Simulation summary

Q: What does r²SCAN with spin-orbit coupling, by independent particles and with the shift to r²SCAN+rVV10's gap give for Bi2AuGeSe5 [#10] (gap: own, wavelength: 589, thickness: 500)?
A: The absorption coefficient at 589 nm with SOC is 57.76 per μm, the solar cell efficiency limit η_max at 500 nm absorber thickness including spin-orbit interaction is 3.6 % and the ε∞ (IPA+SOC) is 27.08.

Task: estimate the r²SCAN with spin-orbit coupling, by independent particles and with the shift to HSE06's gap result for Cs2Ag3I7 [#6] (gap: HSE06, wavelength: 589, thickness: 500) (remark: rough).
Answer: absorption coefficient at 589 nm with SOC 19.30 per μm